r2SCAN+rVV10 run on Si2H6 on fluorinated alpha-Al2O3(0001) with 15.3 bridge-bonded F per nm², non-dissociative adsorption, θ = 0.73 nm⁻² finished: shortest nonbonded distance from adsorbate Si to surface F = 3.27 Å, largest change in Si-Si bond length on adsorption = 0.011 Å, largest change in Si-H bond length on adsorption = -0.002 Å
r2SCAN+rVV10 run on Si2H6 on mono-F-terminated Si(100)-(2×1), both dimer atoms carrying one F each, non-dissociative adsorption, θ = 0.85 nm⁻² (remark: at best metastable, as a reacted form is lower in r2SCAN+rVV10) finished: shortest nonbonded distance from adsorbate Si to surface F = 2.95 Å, largest change in Si-Si bond length on adsorption = 0.014 Å, largest change in Si-H bond length on adsorption = 0.012 Å
r2SCAN+rVV10 run on SiF4 on a fluorinated rutile TiO2(110) slab with 5.2 terminal and 5.2 bridging F per square nanometre, non-dissociative adsorption, θ = 0.87 nm⁻² (remark: the surface is metastable, as it has a lower form) finished: shortest nonbonded distance from adsorbate Si to surface F = 2.90 Å, largest change in Si-F bond length on adsorption = 0.005 Å